When Sr$_{3}$BiN (Pm$\bar{3}$m) is calculated with r2SCAN + SOC (remark: The undoped crystal's own electrons and holes change the coefficient by 10 μV/K or more up to 10¹⁸ per cm³ at 600 K and up to 10¹⁹ at 900 K, and the second set's often at heavier doping and lower temperature too. Those values hang on the gap, and on giving electrons and holes the same relaxation time. r2SCAN usually makes a gap too narrow. HSE06 gives these bands a gap of 0.58 eV), the undoped carriers of each sign (300 K) is 4.9e+15 per cm³, the undoped carriers of each sign (600 K) is 5.5e+17 per cm³ and the undoped carriers of each sign (900 K) is 3.8e+18 per cm³.

When BaCa2Te3 (P-3m1) is calculated with HSE06 + SOC, the undoped carriers of each sign (900 K) is 6.3e+14 per cm³.